When TaRuSi in Pnma, No. 62 is calculated with r²SCAN, the transport spin polarization (negative if minority spins dominate) is 0.00 %, the smallest principal plasma frequency is 2.51 eV, the highest Drude plasma frequency along any direction is 3.80 eV, the ρ0λ is 15.9 10⁻¹⁶ Ω m², the ρλ along the best axis is 12.1 10⁻¹⁶ Ω m² and the ρ0λ along the worst transport axis is 22.5 10⁻¹⁶ Ω m².